Simulation summary

[LC-ωPBE-D3(BJ)/SMD//B3LYP-D4 with no outer waters] aqueous conversion of [Nb(O2)3(H2O)2]⁻ (roughly dodecahedral, singlet, ligand bound by 6 O) to [Nb(O2)3(H2O)]⁻ (capped octahedral, singlet, ligand bound by 6 O), balanced by liquid water; ligand, in any protonation state: peroxide (remark: not checked against measurements): standard Gibbs energy change at 25 °C = -11.3 kJ/mol
[HSE] w-aluminum nitride, Ca at the Al position, charge 0, spin 1/2, about Cs symmetry, nucleus: N with 3 Al at 1.90 to 1.94 Å and 1 Ca at 2.22 Å, with the most spin: net p spin on the atom (in its PAW sphere) = 0.492 electrons
[harmonic transition-state theory on RPBE//rev-vdW-DF2] reaction Ir(EtCp)(chd)* + O* → Ir(cyclo[C(CH2CH2)CHCHCHCH])(chd)* + OH* on Ir(100), chd: 1,3-cyclohexadiene (remark: an adsorbed state has a lower form, perhaps behind a barrier): log10 of the forward rate constant in s⁻¹ (200 °C, per site at unit coverages) = -4.7, log10 of the forward rate constant in s⁻¹ (300 °C, per site at unit coverages) = -1.7, log10 of the forward rate constant in s⁻¹ (400 °C, per site at unit coverages) = 0.4
[GGA-PBEsol] hydroxylated α-cristobalite SiO₂(101) (single silanols, 4.9 OH/nm²), band of the Si-O stretch of OH bonded to Si (mixed with the bend of OH bonded to Si; motion of the slab's own bonds; the higher in wavenumber of 2 such; 4 modes per cell) at the reacting site after the step O-H* + Si(nPr)(OMe)3 → O-Si(nPr)(OMe)2* + MeOH, simulation cell of 1.6 nm² (remark: not checked against measurements; the product may have lower forms; rough, from few k-points): infrared intensity (per cell, summed over both in-plane directions) = 310 km/mol
[ωB97M-V//ωB97X-D3(BJ) (ωB97X-V for some structures)] gas-phase oxidative addition Ru(PhEt) + H2S → RuH(PhEt)(SH), PhEt: ethylbenzene (remark: this method missed its lab check on activation energies; spin-contaminated): activation enthalpy at 298 K (from separated reactants, singlet path) = -47.6 kJ/mol
[rev-vdW-DF2] hydroxylated m-HfO₂(1̄11) surface, 2.3 terminal OH groups and 2.3 bridging OH groups per nm², ordered monolayer of the aminosilane C8H21NSi (O-H* + R-SiMe2(NMe2) → O-SiMe2R* + HNMe2, R = butyl), 2.29 molecules/nm², 1 per cell: number of gauche bonds in the tails = 0 per cell, mean number of bonds to the surface = 1 per molecule, bond length from the molecule's Si to the surface's O = 1.66 Å
[PBEsol ΔSCF on r2SCAN+rVV10 geometries] pristine (001) facet of C54-type TiSi₂, Cl atom (bonded to Ti of the surface; one of 3 alike) of reacted InCl3 (split into In (on Si) and 3 × Cl (on Ti)), at a coverage of 0.64/nm² (remark: not checked against measurements; the thin slab distorts; the surface is metastable, as it has a lower form; other products may be lower): core-level Cl 2p3/2 binding-energy shift (relative to Cl bonded to In in gaseous InCl3, after adding the adsorbate-free surface's work function) = -3.70 eV
[RPBE//rev-vdW-DF2] reaction Si₂H₆* → 2 SiH₃* on Si-terminated NbSi₂(101̄2) precovered with 6.5 Br per nm², A = 1.53 nm² (remark: the surface itself rearranges; the layer rearranges into a higher form than its reference, and a lower one may exist; only an estimate, as no saddle converged): reverse activation barrier from the separately adsorbed products = 1.80 eV, energy of the transition state relative to the gas-phase reactant = 2.69 eV
[binary-encounter-Bethe (BEB) theory on G0W0 levels//ωB97X-D3(BJ)] gaseous AlH(NEtMe2), name: (ethyldimethylamine)hydridoaluminium (remark: not checked against measurements): total electron-impact ionization cross section at 50 eV = 18.5 Å², total electron-impact ionization cross section at 70 eV = 18.9 Å², total electron-impact ionization cross section at 100 eV = 17.9 Å², total electron-impact ionization cross section at 200 eV = 13.6 Å², total electron-impact ionization cross section at 500 eV = 7.79 Å², total electron-impact ionization cross section at 1000 eV = 4.67 Å²
[r²SCAN] hexagonal Ta₂AlC (#194), Fᵢ diffusion, highest saddle point for diffusion in the (001) plane, F coordinated by 2 Al and 1 Ta: Bader charge of F = -1.05 e, Bader volume of F = 9.7 Å³
[r2SCAN with HSE06 band edges] polar orthorhombic zirconia, Zn at the Zr position, chemical potentials referenced to the elemental phases (remark: not checked against measurements): formation energy with Fermi level in mid gap = 7.31 eV, most stable charge with Fermi level in mid gap = -2 e
[r²SCAN] amorphous Ga-Zn oxide (Ga:Zn = 1:5), O atom (bonded to 4 Zn at 1.95 to 2.02 Å) (the lower in coupling of 2 such), defect-free, quenched sample 3 (remark: such values missed their lab check; a learned potential made the glass): quadrupole coupling C_Q of ¹⁷O = 2.12 MHz, field-gradient asymmetry η = 0.06
[r²SCAN] amorphous In-Zn mixed oxide with a molar In-to-Zn ratio of 2:1, In atom (bonded to 6 O at 2.08 to 2.41 Å) (the higher in coupling of 2 such), undefected host, quenched structure no. 7 (remark: such values missed their lab check, which had only other elements; a learned potential made the glass): quadrupole coupling C_Q of ¹¹⁵In = -219 MHz, field-gradient asymmetry η = 0.44
[ωB97X-D3(BJ)] gaseous SiCl3(iPr-amd), name: trichloro(N,N'-diisopropylacetamidinato)silane: zero-point energy = 6.913 eV
[G0W0@ωB97X-D3(BJ)//ωB97X-D3(BJ)] gaseous TaClBr3, name: tribromochlorotantalum (remark: not checked against measurements): binding energy of occupied level 7 (counted from the highest, with levels of like energy grouped) = 12.6 eV, binding energy of occupied level 8 (counted from the highest, with levels of like energy grouped) = 12.9 eV, binding energy of occupied level 9 (counted from the highest, with levels of like energy grouped) = 13.0 eV, binding energy of occupied level 10 (counted from the highest, with levels of like energy grouped) = 13.1 eV, binding energy of occupied level 11 (counted from the highest, with levels of like energy grouped) = 13.2 eV, binding energy of occupied level 12 (counted from the highest, with levels of like energy grouped) = 14.1 eV
[HSE] cubic carbon (#227), complex formed by substitutional B and substitutional Al, charge -1, spin 1/2, about C3v symmetry, nucleus: B with 3 C at 1.54 Å and 1 Al at 1.86 Å, part of the defect and with the most spin: quadrupole coupling eQVzz/h of ¹¹B = 1.21 MHz, field-gradient asymmetry η = 0.00, net spin on the atom (in its Voronoi cell) = 0.462 electrons, net s spin on the atom (in its PAW sphere) = 0.021 electrons, net p spin on the atom (in its PAW sphere) = 0.331 electrons
[rev-vdW-DF2] Ru(acac)2(CO)2 adsorbed on Ru(0001) precovered with 4.4 C2H5 per nm², 1.59 nm² cell, acac: acetylacetonate (remark: the layer rearranges into a higher form than its reference, and a lower one may exist; the search may have missed a lower arrangement of the layer): shortest bond from adsorbate Ru to surface Ru = 2.99 Å, shortest bond from adsorbate C to surface Ru = 1.91 Å, shortest bond from adsorbate O to surface Ru = 2.08 Å, longest C-C bond length within the adsorbate = 1.52 Å, longest Ru-O bond length within the adsorbate = 2.15 Å, longest C-O bond length within the adsorbate = 1.41 Å
[HSE06 ΔSCF on r2SCAN geometries] a-InGaZnO (In:Ga:Zn = 5:1:3), In atom (with a share of the trapped electrons; neighbours O at 2.14, 2.26, 2.28, 2.34 and 2.39 Å; nearest metal In at 2.86 Å; 2.01 Å from the defect) at an O vacancy holding one H (charge -1; as H on metal; the missing O was bonded to 3 In and 1 Zn; nearest metals In at 2.0 Å, In at 2.0 Å, Zn at 2.3 Å, In at 2.5 Å and In at 3.7 Å) (remark: not checked against measurements; a learned potential made the glass; it may ionize in a larger cell; metals trap two of the electrons, and in HSE06 such forms are almost never as stable as charge +1; without the cell's charged background, about 0.2 eV higher per unit of positive charge): core-level In 3d binding-energy shift (relative to its element's mean in the defect-free film) = -0.59 eV
[r2SCAN+rVV10] Ge(111), with one H on each top Ge atom, etch step (*Ge)3GeH + NF2(g) → (*Ge)3Ge• + NHF2(g) (NF2• taking H), 1.25 nm² cell (remark: its k-points omit Γ, so the gap may be too wide): highest occupied level of the slab (before the step, relative to vacuum) = -4.69 eV, lowest unoccupied level of the slab (before the step, relative to vacuum) = -3.21 eV, highest occupied level of the slab (after the step, with any gaseous product gone, relative to vacuum) = -4.71 eV
[HSE] Fe on Ga's site with added H near the interface of Si3N4 on the polar faces of GaN, 3.2 Å into the GaN from interface 1, the Ga face, (0001), of GaN against Si3N4 (remark: one site in one model; its depth differs with its charge; not checked against measurements): passivation reaction energy (negative if exothermic) exchanging atoms with H2 molecules (Fermi level at mid-gap of GaN) = -0.19 eV
[r2SCAN+rVV10] H/Ge(001)-(2×1), reaction SnCl2(g) + H* → SnHCl2* (insertion in a surface bond) at a surface Sn atom next to Ge, surface supercell of 2.56 nm²: length of the new Sn-Sn bond in the product = 2.79 Å, length of the new Sn-H bond in the product = 1.72 Å
[HSE06 on r2SCAN geometries] amorphous Ga-Zn mixed oxide with a molar Ga-to-Zn ratio of 2:1, O atom (bonded to 3 Ga; 3.60 Å from the defect) at interstitial H (charge +1; as a hydroxyl; nearest metals Ga at 2.4 Å, Zn at 2.5 Å, Zn at 2.6 Å, Ga at 2.7 Å and Ga at 3.0 Å) (remark: such values missed their lab check; a learned potential made the glass; includes a lasting rearrangement of the glass): quadrupole coupling C_Q of ¹⁷O = 4.28 MHz
[r2SCAN+rVV10] bare monoclinic WO3(001), etch step HBr(g) → Br (on 1 W) + H (on 1 O) (HBr splitting its H-Br bond, starting over W and O), 1.08 nm² cell: zero-point correction to the adsorption energy before reaction = 0.03 eV, zero-point correction to the reaction energy (from the separated reactants to the product) = 0.10 eV
[LAK on r2SCAN geometries] Ga₂O₃ in the amorphous state, O atom (bonded to 3 Ga; 3.00 Å from the defect) at interstitial H (charge -1; as H on metal; nearest metals Ga at 1.7 Å, Ga at 1.9 Å, Ga at 2.8 Å, Ga at 3.2 Å and Ga at 3.3 Å) (remark: such values missed their lab check; a learned potential made the glass; usually not the lowest form at this charge): quadrupole coupling C_Q of ¹⁷O = 5.51 MHz